Simulation summary

Q: What does r²SCAN give for cubic RbW3 (space group Fm-3m) (remark: doubtful: it includes the strain energy of another functional's geometry)?
A: The ΔE_mix vs. Im-3m Rb and Im-3m W is 2149 meV/atom.

Q: What does GGA-PBE give for cubic RbW (space group Pm-3m) (remark: doubtful: the cell and its end members may not have kept one structure)?
A: The ΔE_mix vs. Im-3m Rb and Im-3m W is 3589 meV/atom.